Calculated properties

With WC, we obtain for tetragonal CoCuAl2 (space group P4/mmm) (at a pressure of 4 GPa) a density of states within about 0.2 eV of the Fermi level of 0.411 states/eV per atom, a mean Fermi velocity of 5.348 10⁵ m/s, a spin polarisation near the Fermi level of 1.30 % and a largest spin moment on one atom of 0.428 μB. Calculations on hexagonal Ag3Cd (space group P6_3/mmc) (+2% strain along the [11-20] axis, no transverse cell relaxation) with PBEsol yield a density of states within about 0.2 eV of the Fermi level of 0.231 states/eV per atom, an energy relative to the unstrained cell of 2.999 meV/atom and a uniaxial stress, positive in tension of 2.746 GPa. Calculations on LaNiGa2 (space group Cmmm) (+3.6% uniaxial strain along [010], other dimensions held) with PBE yield a density of states within about 0.2 eV of the Fermi level of 0.716 states/eV per atom, an energy relative to the unstrained cell of 11.93 meV/atom and a uniaxial stress, positive in tension of 5.231 GPa. With PBE, we obtain for orthorhombic Ti2V2Si3Ge (space group Pmm2) ([001] axis strained uniaxially by -1.5%) a density of states within about 0.2 eV of the Fermi level of 0.636 states/eV per atom. Calculations on orthorhombic nickel monogermanide (space group Pnma) ([010] axis strained uniaxially by +2%) with LDA yield a density of states within about 0.2 eV of the Fermi level of 0.270 states/eV per atom, an energy relative to the unstrained cell of 2.041 meV/atom and a uniaxial stress, positive in tension of 2.119 GPa. With LDA, we obtain for rhombohedral Ni3Fe (space group R-3m) a density of states within about 0.2 eV of the Fermi level of 1.375 states/eV per atom, a mean Fermi velocity of 2.524 10⁵ m/s, a spin polarisation near the Fermi level of -48.02 % and a largest spin moment on one atom of 2.185 μB. When Ni3Fe (Cu3Au type (L1_2), Pm-3m) is measured, the ordered moment is 2.97 μB (for Fe, 298 K, neutron diffraction and magnetization). With PBE, we obtain for Pd3PtNiSi5 (space group P4mm) (on the lattice of Co3PtNiSi5) a density of states within about 0.2 eV of the Fermi level of 0.291 states/eV per atom. Calculations on monoclinic AgCuAl3 (space group Cm) with LDA yield a density of states within about 0.2 eV of the Fermi level of 0.304 states/eV per atom.